First-principles data

## non-crystalline In-Zn oxide of metal composition In:Zn = 1:1, In atom (neighbours O at 2.12, 2.17, 2.19, 2.20, 2.22 and 2.36 Å; nearest metal Zn at 3.02 Å), no defects, quench #6
LAK ΔSCF on r2SCAN geometries results
remark: not checked against measurements; a learned potential made the glass
indium 3d core-level binding energy minus its mean value in the film without defects: -0.05 eV

## non-crystalline In-Zn oxide of metal composition In:Zn = 5:1, In atom (neighbours O at 2.16, 2.16, 2.24, 2.25 and 2.34 Å; H at 1.87 Å; nearest metal Zn at 3.15 Å; 1.87 Å from the defect) at an O vacancy holding two H (charge 0; as two H on metals; the missing O was bonded to 3 In; nearest metals In at 1.8 Å, In at 2.2 Å, In at 2.3 Å, In at 3.1 Å and In at 3.3 Å)
LAK ΔSCF on r2SCAN geometries results
remark: not checked against measurements; a learned potential made the glass; includes a lasting rearrangement of the glass
indium 3d core-level binding energy minus its mean value in the film without defects: 0.19 eV